Relaxed structures from a DFT study of F on O's site next to F on O's site in BeO (P63mc)

They can include metastable forms and reference structures, such as a clean host or a free molecule. Learned potentials proposed many of the starting structures, and made any amorphous part.

A periodic cell (Be112F2O110, charge -2), relaxed in HSE06:
224
Lattice="-1.3421 -11.6232 4.3575 -9.3949 -6.9739 -4.3575 9.3949 2.3246 -8.7149" pbc="T T T"
O 2.655 -3.065 -11.504
O -0.016 -7.757 -11.42
O -1.317 -5.405 -11.414
O 1.352 -5.428 -11.424
Be 0.012 -6.198 -10.887
Be 1.374 -3.872 -10.905
O 5.379 -1.094 -9.49
O -2.679 -6.196 -9.25
O 1.396 -3.881 -9.269
O -1.313 -13.198 -9.231
O 0.021 -10.848 -9.247
O -1.34 -8.529 -9.244
O 1.338 -8.522 -9.249
O 0.017 -6.197 -9.244
O 2.705 -6.21 -9.231
O -2.558 -10.906 -9.1
Be 4.968 -3.595 -8.92
Be 2.858 -3.143 -8.887
Be 6.681 -0.695 -8.781
Be -1.317 -14.729 -8.703
Be 0.011 -12.4 -8.711
Be -1.3 -10.075 -8.659
Be 1.348 -10.072 -8.716
Be -2.698 -7.772 -8.743
Be 2.682 -7.755 -8.7
Be -0.001 -7.745 -8.714
Be -4.024 -5.427 -8.723
Be -1.327 -5.427 -8.718
Be 1.389 -5.42 -8.707
Be 0.057 -3.106 -8.712
Be -2.654 -12.435 -8.639
Be 4.091 -5.503 -8.58
F 5.3 -2.472 -7.799
O 2.643 -12.364 -7.153
O -1.329 -14.725 -7.058
O -0.01 -12.388 -7.07
O 1.324 -10.079 -7.075
O 4.028 -10.085 -7.075
O -5.363 -7.761 -7.087
O -2.691 -7.752 -7.087
O 2.643 -7.823 -7.053
O -0.013 -7.747 -7.065
O -4.023 -5.424 -7.084
O -1.338 -5.427 -7.079
O 1.345 -5.444 -7.054
Be 4.045 -4.14 -7.135
O 0.031 -3.111 -7.072
O 2.736 -3.129 -7.097
O 3.982 -0.679 -7.085
O 6.731 -0.699 -7.084
O -2.678 -12.421 -7.01
O -3.998 -10.065 -7.027
O -1.322 -10.061 -7.026
O 5.391 -7.814 -7.05
O 3.967 -5.725 -6.96
O 6.756 -5.531 -7.043
O 7.969 -3.129 -7.044
Be 5.342 -1.412 -6.661
Be 1.357 -13.163 -6.552
Be -5.377 -10.854 -6.585
Be -5.362 -6.211 -6.557
Be -2.681 -6.205 -6.556
Be 2.717 -1.587 -6.561
Be -2.662 -15.493 -6.521
Be -4.026 -13.191 -6.497
Be -1.325 -13.179 -6.514
Be 0.003 -10.853 -6.516
Be -2.679 -10.847 -6.52
Be 2.679 -10.846 -6.538
Be 1.314 -8.55 -6.525
Be -4.026 -8.534 -6.534
Be -1.35 -8.518 -6.527
Be 4.021 -8.543 -6.525
Be 2.63 -6.298 -6.464
Be 5.374 -6.274 -6.465
Be -0.001 -6.196 -6.533
Be -1.318 -3.877 -6.549
Be 1.406 -3.881 -6.537
Be 8.017 -1.55 -6.538
Be 6.725 0.809 -6.543
Be 6.794 -4.063 -6.371
F 5.29 -3.847 -6.279
O 5.37 -1.582 -4.967
O -5.366 -15.494 -4.882
O -2.659 -15.497 -4.88
O -6.739 -13.175 -4.864
O -4.022 -13.181 -4.86
O -1.326 -13.179 -4.876
O 1.345 -13.12 -4.915
O -5.376 -10.85 -4.886
O -2.685 -10.852 -4.871
O -0.014 -10.84 -4.873
O 2.636 -10.737 -4.899
O 5.423 -10.739 -4.895
O -6.701 -8.514 -4.872
O -4.033 -8.517 -4.886
O -1.356 -8.517 -4.883
O 1.306 -8.505 -4.875
O 4.023 -8.496 -4.876
O 6.739 -8.505 -4.878
O -5.365 -6.195 -4.923
O -2.68 -6.201 -4.922
O -0.014 -6.194 -4.884
O -1.335 -3.878 -4.914
O 1.332 -3.882 -4.879
O 2.686 -1.565 -4.894
O 2.643 -6.23 -4.827
O 5.39 -6.211 -4.826
O 3.948 -3.914 -4.531
Be -6.72 -14.722 -4.356
Be -4.01 -14.727 -4.352
Be -5.378 -12.392 -4.361
Be 0.022 -12.402 -4.35
Be 2.705 -12.327 -4.437
Be -6.712 -10.072 -4.353
Be -4.038 -10.074 -4.36
Be 4.026 -10.047 -4.37
Be -2.697 -7.745 -4.358
Be -4.02 -5.406 -4.403
Be -1.352 -5.421 -4.363
Be 5.331 -3.168 -4.38
Be 0.004 -3.111 -4.359
Be 1.357 -0.792 -4.366
Be 4.032 -0.806 -4.39
Be -2.672 -12.404 -4.349
Be -1.351 -10.071 -4.349
Be 1.314 -10.042 -4.346
Be 6.74 -10.042 -4.349
Be -8.04 -7.755 -4.35
Be 2.664 -7.756 -4.328
Be -5.364 -7.727 -4.333
Be -0.021 -7.734 -4.345
Be 5.379 -7.749 -4.332
Be 1.331 -5.421 -4.332
Be 4.002 -5.432 -4.292
Be 2.672 -3.118 -4.3
O -3.994 -5.367 -2.813
O -2.64 -3.066 -2.79
O -8.049 -17.053 -2.723
O -6.711 -14.72 -2.722
O -4.013 -14.724 -2.718
O -8.077 -12.396 -2.707
O -5.374 -12.396 -2.715
O -2.675 -12.404 -2.709
O 0.006 -12.408 -2.707
O -6.711 -10.067 -2.702
O -4.034 -10.077 -2.713
O -1.349 -10.074 -2.704
O 4.026 -10.051 -2.711
O 1.315 -10.044 -2.698
O -2.696 -7.752 -2.726
O 2.668 -7.76 -2.683
O 5.379 -7.764 -2.685
O -5.362 -7.709 -2.699
O -0.02 -7.737 -2.698
O -1.353 -5.42 -2.721
O 1.324 -5.424 -2.68
O -0.006 -3.106 -2.707
O 1.35 -0.783 -2.714
O 4.021 -5.486 -2.624
O 2.632 -3.079 -2.63
Be -8.052 -15.498 -2.196
Be -5.363 -15.493 -2.199
Be -9.415 -13.173 -2.176
Be -6.718 -13.165 -2.19
Be -4.023 -13.169 -2.19
Be -1.324 -13.185 -2.182
Be -0.003 -10.858 -2.178
Be -8.06 -10.84 -2.177
Be -5.373 -10.844 -2.175
Be -2.689 -10.85 -2.179
Be 2.663 -10.809 -2.184
Be -6.68 -8.493 -2.155
Be -4.044 -8.509 -2.171
Be -1.364 -8.519 -2.17
Be 1.318 -8.513 -2.164
Be 4.025 -8.52 -2.17
Be -2.728 -6.185 -2.199
Be -0.032 -6.188 -2.161
Be -5.358 -6.035 -2.156
Be -1.365 -3.87 -2.192
Be -4.032 -3.799 -2.238
Be 0.007 -1.561 -2.179
Be 2.685 -1.55 -2.159
Be 2.667 -6.209 -2.147
Be 1.322 -3.872 -2.146
O -8.054 -15.493 -0.571
O -5.366 -15.478 -0.578
O -6.709 -13.159 -0.557
O -4.021 -13.163 -0.555
O -2.756 -6.263 -0.585
O -9.388 -17.837 -0.547
O -1.335 -13.185 -0.535
O -5.371 -10.862 -0.526
O -2.675 -10.87 -0.534
O 0.003 -10.86 -0.534
O 2.686 -10.845 -0.534
O -4.017 -8.599 -0.534
O -1.349 -8.541 -0.53
O 1.328 -8.52 -0.522
O -0.054 -6.194 -0.514
O -1.376 -3.872 -0.539
O 1.319 -3.878 -0.504
O 0.012 -1.553 -0.528
Be -8.049 -17.042 -0.036
Be -6.719 -14.712 -0.04
Be -4.013 -14.714 -0.035
Be -5.366 -12.405 -0.003
Be -2.672 -12.41 -0.003
Be -4.019 -10.111 0.014
Be -1.34 -10.085 -0.003
Be 1.34 -10.08 -0.005
Be -2.731 -7.763 0.017
Be -0.03 -7.747 0.002
Be -1.473 -5.433 -0.002
Be 1.301 -5.425 0.01
Be -0.029 -3.108 0.006
O -2.662 -12.406 1.638
O -1.319 -10.107 1.643
O -0.003 -7.753 1.647
Be -4.018 -13.172 2.177
Be -2.665 -10.875 2.188
Be 0.011 -10.87 2.172
Be -1.314 -8.58 2.189

A periodic cell (Be112F2O110, charge +2), relaxed in DD-r2SCAN (33.8% exact exchange):
224
Lattice="-1.3347 -11.5586 4.3327 -9.3427 -6.9352 -4.3327 9.3427 2.3117 -8.6653" pbc="T T T"
O -0.001 -7.707 -11.358
O -1.335 -5.394 -11.353
O 1.334 -5.395 -11.358
O 2.671 -3.082 -11.362
Be 0.003 -6.167 -10.843
Be 1.337 -3.851 -10.844
O -1.336 -13.101 -9.194
O 0 -10.789 -9.193
O -1.337 -8.479 -9.196
O 1.336 -8.479 -9.195
O -2.675 -6.167 -9.199
O 0.001 -6.167 -9.184
O 2.672 -6.164 -9.196
O 1.338 -3.85 -9.199
O 4.005 -3.853 -9.194
O 5.339 -1.542 -9.194
Be -1.336 -14.64 -8.666
Be -0.006 -12.33 -8.666
Be -1.336 -10.024 -8.668
Be 1.33 -10.021 -8.667
Be -2.674 -7.713 -8.673
Be 0 -7.731 -8.699
Be 2.67 -7.705 -8.67
Be -1.352 -5.403 -8.731
Be 1.355 -5.385 -8.703
Be 4.009 -5.393 -8.666
Be 2.678 -3.078 -8.67
Be 5.338 -3.083 -8.659
Be 4.005 -0.773 -8.663
Be 6.67 -0.77 -8.659
O -1.336 -14.64 -7.026
O -2.671 -12.328 -7.029
O 0 -12.328 -7.028
O 2.67 -12.33 -7.03
O -4.005 -10.017 -7.028
O -1.335 -10.015 -7.026
O 1.334 -10.015 -7.026
O 4.005 -10.017 -7.029
O -5.339 -7.705 -7.028
O -2.668 -7.703 -7.027
O -0.002 -7.702 -7.03
O 2.666 -7.704 -7.026
O 5.337 -7.706 -7.027
O -4.001 -5.394 -7.027
O -1.334 -5.393 -7.037
O 1.331 -5.392 -7.031
O 4 -5.395 -7.026
O 6.672 -5.394 -7.027
O 0 -3.085 -7.031
O 2.666 -3.084 -7.026
O 5.337 -3.083 -7.027
O 8.008 -3.083 -7.03
O 4.002 -0.771 -7.028
O 6.672 -0.773 -7.03
Be 0.006 -6.169 -6.757
Be -1.336 -3.845 -6.755
Be -2.669 -15.408 -6.512
Be -4.001 -13.098 -6.504
Be -1.335 -13.096 -6.507
Be 1.33 -13.101 -6.498
Be -5.333 -10.788 -6.494
Be -2.672 -10.791 -6.502
Be -0.001 -10.791 -6.501
Be 2.668 -10.789 -6.498
Be -4.011 -8.481 -6.501
Be -1.345 -8.487 -6.509
Be 1.344 -8.484 -6.508
Be 4.007 -8.474 -6.497
Be -5.347 -6.167 -6.5
Be -2.692 -6.177 -6.516
Be 2.683 -6.171 -6.508
Be 5.342 -6.165 -6.5
Be 4.01 -3.853 -6.502
Be 6.674 -3.855 -6.497
Be 1.347 -3.846 -6.517
Be 2.672 -1.537 -6.502
Be 5.338 -1.543 -6.499
Be 8.005 -1.545 -6.503
Be 6.667 0.766 -6.509
O -5.343 -15.411 -4.863
O -2.671 -15.409 -4.852
O -6.675 -13.1 -4.86
O -4.008 -13.097 -4.863
O -1.335 -13.097 -4.863
O 1.335 -13.099 -4.861
O -5.341 -10.788 -4.862
O -2.673 -10.79 -4.862
O -0.001 -10.786 -4.859
O 2.671 -10.789 -4.863
O 5.338 -10.788 -4.859
O -6.674 -8.476 -4.861
O -4.003 -8.475 -4.862
O -1.332 -8.473 -4.859
O 1.328 -8.471 -4.861
O 3.998 -8.474 -4.86
O 6.671 -8.478 -4.859
O -5.337 -6.164 -4.862
O -2.66 -6.159 -4.864
O 2.657 -6.16 -4.861
O 5.338 -6.166 -4.862
O 1.329 -3.855 -4.859
O 4.004 -3.854 -4.861
O 6.673 -3.854 -4.861
O 2.668 -1.539 -4.861
O 5.337 -1.542 -4.861
F -0.035 -6.125 -4.84
F -1.317 -3.903 -4.84
Be -4.025 -14.628 -4.365
Be -1.318 -14.627 -4.37
Be -5.348 -16.953 -4.34
Be -6.678 -14.64 -4.329
Be -5.342 -12.324 -4.331
Be -2.673 -12.329 -4.337
Be 0.003 -12.33 -4.335
Be -6.671 -10.015 -4.328
Be -4.009 -10.021 -4.331
Be -1.347 -10.046 -4.33
Be 1.345 -10.044 -4.33
Be 4.003 -10.017 -4.33
Be 6.673 -10.015 -4.328
Be 0 -7.899 -4.265
Be -8.007 -7.704 -4.33
Be -5.344 -7.708 -4.33
Be -2.687 -7.728 -4.321
Be 2.678 -7.711 -4.322
Be 5.341 -7.707 -4.332
Be -4.033 -5.397 -4.321
Be -1.431 -5.449 -4.254
Be 4.031 -5.392 -4.33
Be 6.677 -5.395 -4.334
Be 1.481 -5.315 -4.267
Be 2.711 -3.058 -4.326
Be 5.347 -3.082 -4.333
Be 0.141 -2.994 -4.266
Be 4.009 -0.766 -4.332
O -8.009 -16.953 -2.695
O -6.671 -14.643 -2.693
O -4.002 -14.644 -2.697
O -8.008 -12.331 -2.695
O -5.337 -12.332 -2.693
O -2.67 -12.333 -2.693
O -0.003 -12.331 -2.694
O -6.673 -10.019 -2.695
O -4.004 -10.018 -2.695
O -1.337 -10.017 -2.696
O 1.333 -10.016 -2.697
O 4.001 -10.018 -2.697
O -5.338 -7.706 -2.696
O -2.669 -7.704 -2.696
O -0.002 -7.706 -2.703
O 2.667 -7.705 -2.694
O 5.337 -7.706 -2.693
O -4.002 -5.395 -2.696
O -1.332 -5.392 -2.707
O 1.335 -5.392 -2.7
O 4.001 -5.394 -2.697
O -2.67 -3.082 -2.702
O 0.001 -3.082 -2.7
O 2.667 -3.083 -2.697
O 1.332 -0.771 -2.696
Be -8.014 -15.412 -2.167
Be -5.353 -15.415 -2.175
Be -9.344 -13.101 -2.164
Be -6.677 -13.099 -2.166
Be -4.007 -13.087 -2.174
Be -1.335 -13.085 -2.175
Be -8.006 -10.791 -2.17
Be -5.34 -10.786 -2.167
Be -2.674 -10.786 -2.163
Be -0.001 -10.788 -2.164
Be 2.67 -10.791 -2.165
Be -6.671 -8.479 -2.172
Be -4.012 -8.481 -2.161
Be 4.006 -8.481 -2.17
Be -5.346 -6.169 -2.163
Be 2.671 -1.535 -2.16
Be -1.35 -8.486 -2.147
Be 1.349 -8.486 -2.149
Be -2.691 -6.177 -2.142
Be 0.009 -6.171 -2.144
Be 2.687 -6.174 -2.149
Be -4.021 -3.861 -2.148
Be -1.336 -3.84 -2.144
Be 1.347 -3.845 -2.137
Be 0 -1.519 -2.147
O -9.344 -17.725 -0.528
O -8.011 -15.413 -0.53
O -5.334 -15.411 -0.526
O -6.672 -13.101 -0.526
O -4.003 -13.107 -0.527
O -1.337 -13.111 -0.527
O -5.339 -10.786 -0.529
O -2.67 -10.794 -0.528
O -0.002 -10.786 -0.53
O 2.667 -10.787 -0.529
O -4.003 -8.477 -0.528
O -1.336 -8.477 -0.528
O 1.333 -8.475 -0.528
O -2.668 -6.164 -0.529
O -0.001 -6.165 -0.535
O -1.335 -3.853 -0.534
O 1.333 -3.853 -0.526
O -0.001 -1.542 -0.525
Be -8.015 -16.953 0.001
Be -6.706 -14.637 0.003
Be -5.357 -12.306 0.003
Be -2.671 -12.317 0.013
Be 0.014 -12.307 0.005
Be -4.004 -10.015 0.003
Be -1.336 -10.016 0.007
Be 1.333 -10.016 0.004
Be -2.671 -7.708 0.008
Be -0.003 -7.709 0.009
Be -1.336 -5.396 0.009
Be 1.335 -5.395 0.009
Be 0 -3.08 0.009
Be -4.172 -14.543 0.068
O -2.67 -12.33 1.641
O -1.336 -10.018 1.639
O -0.001 -7.705 1.637
Be -4.004 -13.08 2.184
Be -2.67 -10.78 2.172
Be -0.002 -10.783 2.171
Be -1.336 -8.476 2.169

A periodic cell (Be112F2O110), relaxed in DD-r2SCAN (33.8% exact exchange):
224
Lattice="-1.3347 -11.5586 4.3327 -9.3427 -6.9352 -4.3327 9.3427 2.3117 -8.6653" pbc="T T T"
O 0.004 -7.705 -11.367
O -1.327 -5.395 -11.357
O 1.335 -5.395 -11.361
O 2.665 -3.086 -11.359
Be 0.004 -6.166 -10.827
Be 1.333 -3.857 -10.829
O -1.343 -13.105 -9.194
O -0.003 -10.791 -9.2
O -1.329 -8.48 -9.201
O 1.337 -8.478 -9.205
O -2.651 -6.158 -9.177
O 0.006 -6.166 -9.185
O 2.665 -6.159 -9.191
O 1.335 -3.854 -9.184
O 4.014 -3.858 -9.206
O 5.343 -1.55 -9.191
Be -1.336 -14.645 -8.663
Be -0.015 -12.331 -8.667
Be -1.327 -10.02 -8.665
Be 1.326 -10.017 -8.668
Be -2.65 -7.7 -8.656
Be 0.006 -7.717 -8.675
Be 2.661 -7.698 -8.661
Be -3.985 -5.38 -8.654
Be 1.334 -5.4 -8.654
Be 4.004 -5.395 -8.664
Be 2.691 -3.075 -8.696
Be 5.347 -3.087 -8.668
Be 4.015 -0.78 -8.666
Be 6.675 -0.77 -8.662
Be 8.012 1.539 -8.663
Be -1.316 -5.398 -8.631
O 0.01 -7.749 -7.058
O 2.714 -3.06 -7.082
O -1.335 -14.646 -7.023
O -2.67 -12.332 -7.028
O -0.009 -12.336 -7.03
O 2.656 -12.331 -7.029
O -3.997 -10.015 -7.027
O -1.335 -10.028 -7.03
O 1.333 -10.035 -7.035
O 3.991 -10.009 -7.025
O -5.325 -7.7 -7.02
O -2.657 -7.702 -7.019
O 2.666 -7.704 -7.023
O 5.337 -7.705 -7.026
O -3.991 -5.388 -7.016
O -1.301 -5.403 -6.968
O 1.341 -5.382 -6.995
O 4.004 -5.391 -7.023
O 6.672 -5.396 -7.026
O -0.004 -3.085 -7.013
O 5.355 -3.08 -7.031
O 8.01 -3.083 -7.032
O 4.025 -0.766 -7.031
O 6.683 -0.768 -7.026
Be 1.377 -3.814 -6.622
Be -2.668 -15.417 -6.49
Be -4.003 -13.101 -6.499
Be -1.338 -13.104 -6.497
Be 1.327 -13.1 -6.503
Be -5.331 -10.793 -6.499
Be -2.665 -10.792 -6.495
Be -0.001 -10.798 -6.497
Be 2.665 -10.794 -6.495
Be -3.99 -8.471 -6.49
Be -1.326 -8.489 -6.494
Be 1.343 -8.503 -6.49
Be 4.002 -8.474 -6.496
Be -5.331 -6.159 -6.492
Be -2.648 -6.161 -6.479
Be 2.667 -6.167 -6.479
Be 5.337 -6.165 -6.494
Be 6.683 -3.855 -6.501
Be -1.383 -3.831 -6.495
Be 4.027 -3.848 -6.513
Be 2.697 -1.519 -6.508
Be 5.355 -1.538 -6.497
Be 8.014 -1.543 -6.502
Be 6.686 0.771 -6.489
Be 0.042 -6.263 -6.433
F 1.59 -3.468 -5.056
O -5.336 -15.408 -4.862
O -6.668 -13.107 -4.858
O -4.005 -13.096 -4.865
O -1.338 -13.108 -4.857
O 1.338 -13.099 -4.871
O -5.339 -10.784 -4.869
O -2.671 -10.795 -4.86
O 0 -10.813 -4.859
O 2.687 -10.815 -4.86
O 5.345 -10.789 -4.856
O 1.381 -8.579 -4.865
O -6.671 -8.478 -4.868
O -3.992 -8.469 -4.858
O -1.331 -8.505 -4.866
O 4.021 -8.489 -4.86
O 6.676 -8.479 -4.859
O -5.34 -6.165 -4.858
O 5.333 -6.164 -4.857
O 6.686 -3.856 -4.863
O 4.043 -3.835 -4.868
O -1.564 -3.696 -4.884
O 2.734 -1.456 -4.86
O 5.362 -1.53 -4.857
O -2.669 -15.417 -4.846
O 2.67 -6.178 -4.849
O -2.651 -6.138 -4.847
F 0.146 -4.838 -4.605
Be 0.042 -7.729 -4.396
Be -6.676 -14.644 -4.332
Be -4.012 -14.634 -4.338
Be -1.343 -14.642 -4.332
Be -5.341 -12.327 -4.335
Be -2.673 -12.331 -4.33
Be -0.001 -12.342 -4.331
Be 1.347 -10.066 -4.324
Be -6.676 -10.02 -4.344
Be -3.999 -10.013 -4.334
Be -1.33 -10.03 -4.33
Be 4.012 -10.029 -4.328
Be 2.68 -7.757 -4.337
Be -8.007 -7.709 -4.334
Be -5.332 -7.707 -4.333
Be -2.638 -7.698 -4.328
Be 5.343 -7.707 -4.328
Be 1.18 -5.896 -4.272
Be -4.018 -5.38 -4.33
Be 3.991 -5.39 -4.323
Be 6.67 -5.397 -4.331
Be -1.405 -5.244 -4.298
Be -0.181 -3.071 -4.32
Be 5.376 -3.075 -4.331
Be 2.832 -2.957 -4.319
Be 4.048 -0.722 -4.323
O -8.006 -16.956 -2.692
O -6.687 -14.639 -2.698
O -4.032 -14.625 -2.716
O -8.014 -12.328 -2.707
O -5.351 -12.318 -2.702
O -2.676 -12.333 -2.691
O 0.003 -12.341 -2.687
O -6.678 -10.014 -2.706
O -4.006 -10.017 -2.697
O -1.337 -10.034 -2.693
O 1.342 -10.043 -2.685
O 4.017 -10.022 -2.691
O -5.339 -7.709 -2.698
O -2.667 -7.708 -2.693
O -0.004 -7.749 -2.68
O 2.676 -7.73 -2.696
O 5.344 -7.709 -2.69
O 1.343 -5.466 -2.676
O -4.01 -5.391 -2.697
O -1.358 -5.382 -2.687
O 4.005 -5.396 -2.692
O -2.702 -3.063 -2.68
O -0.013 -3.092 -2.723
O 2.674 -3.082 -2.723
O 1.337 -0.776 -2.698
Be -8.018 -15.413 -2.167
Be -5.357 -15.402 -2.165
Be -9.344 -13.102 -2.172
Be -6.684 -13.095 -2.172
Be -4.024 -13.085 -2.167
Be -1.341 -13.096 -2.159
Be -8.007 -10.79 -2.173
Be -5.346 -10.78 -2.17
Be -2.673 -10.79 -2.165
Be 0.001 -10.795 -2.161
Be 2.684 -10.786 -2.16
Be -6.675 -8.476 -2.167
Be -4.002 -8.477 -2.168
Be -1.333 -8.492 -2.168
Be 1.331 -8.496 -2.167
Be 4.01 -8.484 -2.164
Be -5.338 -6.169 -2.173
Be -2.678 -6.169 -2.165
Be -0.015 -6.204 -2.167
Be 2.679 -6.189 -2.156
Be -4.02 -3.852 -2.159
Be 1.333 -3.893 -2.207
Be -1.359 -3.846 -2.153
Be -0.001 -1.542 -2.173
Be 2.674 -1.535 -2.164
O 1.335 -3.86 -0.557
O -9.345 -17.728 -0.529
O -8.032 -15.415 -0.53
O -5.407 -15.396 -0.528
O -6.691 -13.092 -0.534
O -1.352 -13.101 -0.522
O -4.056 -13.038 -0.529
O -5.353 -10.765 -0.531
O -2.675 -10.781 -0.528
O -0.002 -10.786 -0.524
O 2.695 -10.762 -0.522
O -4.007 -8.474 -0.529
O -1.341 -8.483 -0.525
O 1.335 -8.48 -0.525
O -2.669 -6.169 -0.529
O -0.009 -6.174 -0.529
O -1.335 -3.852 -0.529
O 0.003 -1.546 -0.537
Be -8.014 -16.955 0.001
Be -6.716 -14.633 0
Be -4.139 -14.555 0.014
Be -5.372 -12.294 0.002
Be -2.694 -12.311 0.001
Be 0.007 -12.321 0.001
Be -4.01 -10.01 0.001
Be -1.338 -10.017 0.003
Be 1.34 -10.015 0.003
Be -2.67 -7.71 0.001
Be -0.004 -7.713 -0.002
Be -1.335 -5.399 -0.002
Be 1.331 -5.401 -0.014
Be 0.005 -3.086 -0.008
O -2.676 -12.33 1.638
O -1.335 -10.022 1.64
O -0.006 -7.71 1.636
Be -4.017 -13.088 2.176
Be -2.671 -10.788 2.169
Be 0 -10.79 2.167
Be -1.338 -8.48 2.167
